## tetragonal Cr$_3$Mo$_4$(100) slab (I4/mmm), slab thickness = 7.5 Å
r2SCAN results
WF: 4.03 eV

## Zn4SSeTe2 (No. 121)
PET-MAD-S 1.6 (machine-learned potential) results
E$_f$: -0.73 eV atom⁻¹